Computed values

β-ThCl<sub>4</sub>(001) on top of orthorhombic SiSe<sub>2</sub>(010) / r²SCAN+rVV10 with HSE06 band edges / valence offset (film less substrate): -1.20 eV / conduction offset (film less substrate): 1.22 eV
Fm-3m LiF(100) on P63/mmc LiO(10-10) / r²SCAN+rVV10 with HSE06 band edges / valence offset (film less substrate): -4.41 eV / conduction offset (film less substrate): 3.08 eV
marcasite-type CuSe<sub>2</sub>(010) on hexagonal SrTa<sub>4</sub>O<sub>11</sub>(11-20) / r²SCAN+rVV10 / shortest distance across: 1.73 Å
cubic BaSnO<sub>3</sub>(100) on tetragonal BaMoO<sub>4</sub>(001) / r²SCAN+rVV10 / work of separation: 1.15 J/m² / shortest distance across: 2.24 Å / interface dipole: 0.337 eV
Bi<sub>2</sub>Se<sub>3</sub>/HfS<sub>2</sub> vdW heterojunction / r²SCAN+rVV10 with HSE06 band edges / electron barrier from the lower sheet into the upper: -0.561 eV
Pd<sub>8</sub>Ge (I4/mmm, no. 139) / r2SCAN / volume: 14.8 Å³ per atom
cubic BeS(110) on cubic LiCl(100) / r²SCAN+rVV10 / work of separation: 0.186 J/m² / shortest distance across: 2.19 Å / interface dipole: 0.731 eV
hexagonal Ru(10-10) on hexagonal AlN(10-10), fit 2 / r²SCAN+rVV10 (remark: this method failed a lab check: work of separation) / work of separation: 2.87 J/m²
rock-salt KF(100) on rhombohedral SrCN<sub>2</sub>(01-12) / r²SCAN+rVV10 / work of separation: 0.397 J/m² / shortest distance across: 2.55 Å / interface dipole: -1.28 eV
F-43m BeSe(110) on Cm ScAl3N4(010) [wurtzite (11-20)] / r²SCAN+rVV10 / work of separation: 1.12 J/m² / shortest distance across: 1.57 Å / interface dipole: 1.73 eV
hexagonal Zr(0001) on hexagonal HfB<sub>2</sub>(0001) / r²SCAN+rVV10 / work of separation: 8.32 J/m² / shortest distance across: 2.52 Å / contact potential: -1.80 eV
Fe9Co6B2 (I41/amd) / r2SCAN / volume: 10.7 Å³ per atom
hexagonal perovskite Ba<sub>5</sub>Ta<sub>4</sub>O<sub>15</sub>(0001) on α-AlAsO<sub>4</sub>(0001) / r²SCAN+rVV10 / work of separation: 1.58 J/m² / shortest distance across: 1.76 Å / interface dipole: -2.53 eV
cubic NaCl(110) on top of cubic Gd<sub>2</sub>O<sub>3</sub>(110) / r²SCAN+rVV10 with HSE06 band edges (remark: 4f levels left out) / valence offset (film less substrate): -0.296 eV / conduction offset (film less substrate): 0.998 eV
cubic LiBr(100) on orthorhombic CsPbBr<sub>3</sub>(010) / r²SCAN+rVV10 / work of separation: 0.237 J/m² / shortest distance across: 2.62 Å / interface dipole: -0.0141 eV
Hf<sub>8</sub>Ga<sub>4</sub>N (P4/mmm, no. 123) / r2SCAN / bulk modulus: 134 GPa